Simulation summary

compound	system	theory	remark	ΔE_seg of the lowest-energy segregation site vs. the most stable bulk Ru site (negative = favourable) [eV]
Si at the (11-24)[1-100] symmetric tilt grain boundary in hcp Ru	1.55 solute atoms per nm²	PBEsol	the same calculation in r2SCAN missed its lab check	-1.16